compound & space group & case & functional & remark & result \\
\hline
amorphous InGaZnO_x (In/Ga/Zn molar ratio 2/1/3) & - & O atom (bonded to 1 In and 2 Ga at 1.88 to 2.17 Å), defect-free quenched configuration #6 & LAK on r²SCAN geometries & such values missed their lab check; a learned potential made the glass & ¹⁷O C_Q 4.53 MHz \\
SiHCl$_{3}$ adsorbed on the F-precovered Si-terminated C54-TiSi$_{2}$(111) surface (13.2 F/nm²) & - & lateral cell area: 1.36 nm² & rev-vdW-DF2 & the surface itself rearranges; the layer rearranges into a lower form than its reference; the search may have missed a lower arrangement of the layer; may include a further rebuilding of the surface; the layer is metastable & net adsorbate charge (Bader partitioning of the electron density) 0.03 e; ΔWF on adsorption 0.05 eV; upper end of the adsorbate's harmonic vibrational spectrum 2188 cm-1 \\
Au-doped Σ3 (112)[1$\bar{1}$0] symmetric tilt grain boundary of fcc Cu & - & solute coverage of one atom per 0.63 nm² & RPBE & only its sign in r2SCAN was checked against measurements & effect of solute on work of separation, per solute atom, Rice-Wang (positive = cohesion-enhancing, negative = embrittling), without solute rearrangement to other surface sites -0.27 eV \\
gas-phase reaction Co(acac)2 + O → Co(CH$_{3}$C(O)CHC(CH$_{2}$)O)(acac) + OH & - & acac: acetylacetonate & r²SCAN-D4//ωB97X-D3(BJ) & the same calculation in ωB97M-V missed its lab check on activation energies; the saddle lies below the separated products & activation enthalpy at 298 K (from separated reactants, sextet path) -90.7 kJ/mol \\
amorphous Ta$_{50}$C$_{25}$N$_{25}$ with one added Zn atom & - & largest interstitial voids as initial sites, relaxed, arithmetic mean over sites & RPBE on r²SCAN geometries & not checked against measurements; a learned potential made the glass & solution energy with respect to elemental bulk Zn 1.07 eV \\
Al substituting for Hf at the ($\bar{1}$11) twin boundary in monoclinic HfO$_{2}$ & - & most stable site, charge -1, one solute atom per 1.32 nm² & DFT (r2SCAN) & no finite-size charge correction; the two grains differ in potential & shortest Al-O distance from the solute 1.80 Å; atoms-in-molecules (AIM) charge of the Al solute atom 2.58 e; Voronoi volume V$_{V}$ of solute Al 9.0 Å^3 \\
reaction AlH3(N(CH3)3)* → AlH3* + N(CH3)3* on Ru(0001) precovered with 2.5 acac per nm² & - & 1.59 nm² cell, acac: acetylacetonate & harmonic transition-state theory on RPBE//rev-vdW-DF2 & the barrier may be too high, as the path starts above the reactants' lowest state; only an estimate, as no saddle converged; may be too fast, as any rise to the separated fragments isn't counted & log10 of the forward rate coefficient in s⁻¹ at 200 °C 2.1; log10 of the forward rate coefficient in s⁻¹ at 300 °C 4.2; log10 of the forward rate coefficient in s⁻¹ at 400 °C 5.7; common logarithm of the reaction probability per surface collision from the gas phase at 300 °C, layer blocking not included -1.1 \\
amorphous InGaZnO_x (In/Ga/Zn molar ratio 2/3/1) & - & O atom (bonded to 2 In, 1 Ga and 1 Zn; to 1 In, 1 Ga and 1 Zn without the defect; 3.40 Å from the defect) at an O vacancy with one H 2.9 Å away (charge -1; as H on metal; the missing O was bonded to 2 In and 2 Ga; the metals nearest to the vacant site are Zn at 0.9 Å, In at 2.2 Å, In at 2.4 Å, Ga at 2.6 Å and Zn at 3.4 Å) & LAK on r²SCAN geometries & such values missed their lab check; a learned potential made the glass; metals trap two of the electrons, and in HSE06 such forms are almost never as stable as charge +1 & ¹⁷O C_Q 3.10 MHz \\
clean GaN(10$\bar{1}$0) surface & - & surface Ga atom (bonded to 3 N, and to O of the adsorbate; level with the adsorbate-free surface's top heavy atom; Ga-N 1.91 to 1.98 Å, Ga-adsorbate O 1.87 Å) beside reacted hexafluoroacetylacetone (enol) (split into C5HF6O2 (on Ga and N) and H (on N)), surface concentration Γ = 1.01 nm⁻² & PBEsol ΔSCF on r²SCAN+rVV10 geometries & its lab check passed, but had no case like this; its calibration, in a metal, may not carry over; other products may be lower & E$_{B}$(Ga 2p3/2) (adsorbate-free surface E$_{vac}$ = 0, calibrated to one experimental line) 1122.20 eV \\
interstitial O at the (11$\bar{2}$1) twin boundary in TaN with the WC structure & - & interstitial site of lowest energy, 1 impurity atom per 0.66 nm² & DFT (r2SCAN) & not checked against measurements & segregation energy relative to an interstitial site in bulk TaN (negative = favourable) -1.24 eV \\
monoclinic (P21/c) HfO2 with Sc on 3.12% of the cation sites and P on 3.12% of the cation sites & - & stress-free, one quasi-random Hf30ScPO64 cell & r²SCAN+rVV10 & - & ρ 9.698 g cm⁻³; effective polar phonon frequency ω$_{eff}$ 346 cm-1 \\
NbN & P$\bar{6}$m2, no. 187 & one F atom captured by the Nb monovacancy, 2 Nb and 4 N around the F atom, energy to form the vacancy counted, F$_{2}$ gas as the F source, removed Nb placed in a pure Nb reservoir & DFT (r2SCAN) & not checked against measurements & solution energy without ZPE correction 1.35 eV; solution energy E$_{sol}$ including zero-point energy 1.41 eV \\
MoSSe homobilayer with atomic sequence Se-Mo-S-S-Mo-Se from the bottom, stacked midway between AbA BcB and AbA CaC & - & layers pressed together at 4 GPa, registry given from bottom to top, anions as capital letters & optB86b-vdW & not checked against measurements; sensitive to the choice of valence shells & generalized stacking fault energy (enthalpy) relative to AbA BcB 40.51 meV per unit cell; distance from the top atomic plane of the lower layer to the bottom atomic plane of the upper layer 2.769 Å \\
amorphous In-Ga-Zn oxide (In:Ga:Zn = 5:1:3) & - & In atom (bonded to 6 O; 3.63 Å from the defect) at an O vacancy with one H 3.0 Å away (charge -1; as H on metal; the missing O was bonded to 1 Ga and 2 Zn; the metals nearest to the vacant site are Ga at 1.6 Å, Zn at 1.7 Å, Zn at 2.0 Å, Zn at 3.0 Å and Zn at 3.2 Å) & LAK on r²SCAN geometries & such values missed their lab check, which had only other elements; a learned potential made the glass; it may ionize in a larger cell; metals trap two of the electrons, and in HSE06 such forms are almost never as stable as charge +1; the sign means little, as η is near 1 & nuclear quadrupole interaction constant C_Q(¹¹⁵In) 237 MHz \\
amorphous InGaZnO_x (In/Ga/Zn molar ratio 3/1/1) & - & In atom (bonded to 6 O; 2.49 Å from the defect) at interstitial H (charge -1; as a hydroxyl; nearest metals Zn at 2.3 Å, In at 2.4 Å, In at 2.5 Å, In at 3.0 Å and In at 3.2 Å) & DFT (r2SCAN) & not checked against measurements; a learned potential made the glass; it may ionize in a larger cell; metals trap two of the electrons, and in HSE06 such forms are almost never as stable as charge +1; without the cell's charged background, about 0.2 eV higher per unit of positive charge; with the core hole its sign may differ & ΔE$_{B}$(In 1s, initial state) with respect to the pristine-film In average -0.21 eV; defect-induced initial-state shift in the In 1s binding energy of the same atom -0.56 eV \\
trigonal Te & - & Fe interstitial (Fe$_{i}$), μ$_{i}$ = μ$_{i}$(pure element) for every species & r²SCAN+rVV10 with HSE06 band edges & an unsure finite-size correction; a lower state may be missing; not checked against measurements & formation energy (E$_{F}$ = E$_{g}$/2) 1.08 eV; favored charge state for the Fermi level at the gap center 1 e \\
homogeneous gas reaction in which Si(OCH$_{3}$)$_{4}$ and Zn(C$_{2}$H$_{5}$)$_{2}$ swap ligands to yield Si(CH$_{2}$CH$_{3}$)(OCH$_{3}$)$_{3}$ and Zn(C$_{2}$H$_{5}$)(CH$_{3}$O) & - & - & r²SCAN-D4//ωB97X-D3(BJ) & not checked against measurements & Δ‡H at 298 K (singlet PES, referenced to separated reactants) 65.5 kJ mol⁻¹ \\
initially bare tetragonal SrTiO3(001), SrO-ended, after adsorbing 2.5 HBr per nm² & - & 1.21 nm² cell & HSE06//r²SCAN+rVV10 & - & VBM of the upper half of the slab vs. vacuum -7.68 eV; LUMO level of the upper half of the slab relative to vacuum -4.15 eV \\
N-on-O substitutional defect near the amorphous Al$_{2}$O$_{3}$/amorphous InGaZnO$_{4}$ heterointerface & - & 2.7 Å deep in the a-InGaZnO$_{4}$ layer measured from interface 2, bonded to 1 Ga, 2 In and 1 Zn & DFT (r2SCAN) & one site in one model; a nearby site is lower; a lower state of another sort isn't counted; includes a wider rearrangement of the stack; an unsure charge correction; the same calculation in HSE06 missed its lab check & effective U for charge state +2 0.53 eV \\
amorphous In-Ga oxide (In:Ga = 1:5) & - & O atom (bonded to 3 Ga; 2.97 Å from the defect) at interstitial H (charge -1; as a hydroxyl; nearest metals Ga at 2.2 Å, In at 2.6 Å, Ga at 2.8 Å, Ga at 2.8 Å and Ga at 3.1 Å) & DFT (r2SCAN) & such values missed their lab check; a learned potential made the glass; metals trap two of the electrons, and in HSE06 such forms are almost never as stable as charge +1; includes a lasting rearrangement of the glass & ¹⁷O C_Q 5.74 MHz; electric field gradient asymmetry parameter 0.50 \\
gaseous Y(NH2)(NEtMe)2 & - & name: amidobis(ethylmethylamido)yttrium & ωB97M-V//ωB97X-D3(BJ) & - & N 2p AO contribution to the ionized MO (vertical ionization) 73 %; H 1s AO contribution to the ionized MO (vertical ionization) 18 %; Y 4d AO contribution to the ionized MO (vertical ionization) 4 %; RMS radius of the orbital vacated by vertical ionization 1.7 Å \\
diffusion of the pair of substitutional As and a vacancy on Si sites along the coincidence interface of tetragonal MoSi2(110) with Ta-terminated WC-type TaN(0001) & - & 4:9 surface unit cells, twist angle 0.1°, in-plane strain in TaN of 2.8% and 2.5% & DFT (r2SCAN) & this method missed its lab check; an idealized interface & defect segregation energy with respect to bulk MoSi$_{2}$ (negative = bound) -1.39 eV \\
antimony-doped wurtzite GaN (16.7% of cation sites) & - & zero external stress, single Ga$_{40}$Sb$_{8}$N$_{48}$ SQS cell, lowest-lying free (unconstrained) switching path found, 48-f.u. cell & r²SCAN+rVV10 & the saddle is unconfirmed & volume per cation site (TS) 24.71 Å^3; c/a ratio at the transition state 1.638; calculated energy band gap (at the transition state) 0.4 eV \\
InSb (F-43m) with As replacing 3.12% of the Sb atoms (4.5×10²⁰ cm⁻³) & - & charge-neutral periodic doping, cell fixed to the undoped r2SCAN+rVV10 lattice, dopant site symmetry -43m & DFT (r2SCAN) & not checked against measurements & mean bond distance between the arsenic atom and its first neighbours 2.683 Å; displacement of the As atom from its ideal lattice site 0.00 Å; mean NN distance d$_{NN}$ of the replaced atom (undoped host) 2.824 Å \\
wurtzite ZnO & P63mc & Te on O's site, charge +1, spin 1/2, about C1 symmetry, nucleus: Zn with 3 O at 1.94 to 1.95 Å and 1 Te at 2.64 Å, 2.64 Å from the atom with the most spin & DD-PBE0 on HSE06 geometries & the isotropic part lacks core polarization & isotropic hyperfine coupling constant of ⁶⁷Zn -33.5 MHz; ⁶⁷Zn anisotropic hyperfine constant b (A∥ = a + 2b) 6.31 MHz \\
amorphous In-Ga oxide (In:Ga = 1:2) & - & O atom (bonded to 1 In and 2 Ga; 3.27 Å from the defect) at an O vacancy holding two H (charge 0; as two H on metals; the missing O was bonded to 3 Ga; nearest metals Ga at 1.9 Å, Ga at 2.3 Å, Ga at 2.4 Å, Ga at 2.9 Å and Ga at 3.0 Å) & HSE06 on r²SCAN geometries & such values missed their lab check; a learned potential made the glass & ¹⁷O C_Q -5.19 MHz \\
HfZrO$_{4}$ & Pc, no. 7 & Ti at the Hf position adjacent to the H interstitial (Ti$_{Hf}$–H$_{i}$), polar orthorhombic phase, Hf and Zr in alternate (001) planes, charge 0, spin 1/2, about C1 symmetry, nucleus: Ti with 7 O at 2.08 to 2.36 Å and 1 H at 2.30 Å, part of the defect and with the most spin & hybrid DFT (HSE06) & transition-metal guests' couplings missed their lab check; much of the isotropic part may be the PAW potential's error; the orbital term is left out, and may be large & isotropic hyperfine parameter a for ⁴⁷Ti 45.1 MHz \\
Re(0001) clean surface & - & reaction N2H4 → NHNH2* + H* (dissociative adsorption), lateral cell area of 1.05 nm² & r²SCAN+rVV10 & - & change in activation energy on including ZPE, with the adsorbed state as the initial state -0.24 eV; ΔZPE of the transition state relative to the separated reactants -0.16 eV; zero-point energy correction to the adsorption energy before reaction 0.08 eV; ZPE(product) − ZPE(separated reactants) -0.05 eV \\
amorphous In-Ga mixed oxide with a molar In-to-Ga ratio of 2:1 & - & O atom (neighbours Ga at 1.82 Å (which has 5 O), Ga at 1.91 Å (6 O), In at 2.15 Å (6 O)), pristine, quenched model 3, 1 eV broadening, energies calibrated against the measured ZnO peak & r²SCAN with a full core hole & not checked against measurements; a learned potential made the glass & O K-edge XAS peak cross-section (1st of 2 peaks) 0.94 Mb; cross section at the 2nd of 2 maxima in the O K-edge NEXAFS 0.89 Mb \\
P penetration into Ti$_{5}$Si$_{3}$(0001) (Si/Ti termination) & - & 2.1 × 10¹⁴ P atoms/cm², migration from the most favorable site no deeper than 2.15 Å to the most favorable one 2.15–4.3 Å deep & r²SCAN+rVV10 + harmonic transition-state theory on rescaled rev-vdW-DF2 geometries and vibrations & not checked against measurements; the slab may have a lower magnetic state & decimal logarithm of the rate constant k in reciprocal seconds at 200 °C -25.9; decimal logarithm of the rate constant k in reciprocal seconds at 300 °C -19.1; decimal logarithm of the rate constant k in reciprocal seconds at 400 °C -14.3 \\
amorphous In-Ga mixed oxide with a molar In-to-Ga ratio of 3:1 & - & In atom (bonded to 6 O at 2.12 to 2.39 Å), defect-free quenched configuration #5 & LAK on r²SCAN geometries & such values missed their lab check, which had only other elements; a learned potential made the glass; the sign means little, as η is near 1 & nuclear quadrupole interaction constant C_Q(¹¹⁵In) 197 MHz \\
Zr substituting for Al at the Σ5 (210)[001] symmetric tilt grain boundary in CsCl-type NiAl & - & uniaxial tensile strain along the GB normal at 0 K with fixed transverse dimensions, one zirconium atom per 0.37 nm² of GB, bicrystal of 88 sites, 5.7 Å wide at its narrowest, 14 Å between GBs & DFT (r2SCAN) & not checked against measurements; usually a few % past an instability & theoretical tensile strength (peak normal stress) 18.7 GPa \\